DFT results

LDA run on willemite-II trisilicon tetranitride, biaxially strained by -2% in the (001) plane finished: calculated smallest direct gap = 4.074 eV [experiment: unstrained Si3N4 (γ, spinel, Fd-3m): band gap = 5.05 eV]
r2SCAN run on TaVS5 [I4mm], at 1.5 GPa finished: density of states within about 0.2 eV of the Fermi level = 0.521 states/eV per atom
HSE06 run on AlB5N6 [P-62m], +4.5% biaxial strain in the (0001) plane finished: calculated band gap = 4.29 eV
rev-vdW-DF2 run on ordered Sn0.5Ge0.5O [P4/nmm], biaxially strained by +1.5% in the (001) plane finished: strain normal to the (001) plane = -0.869 %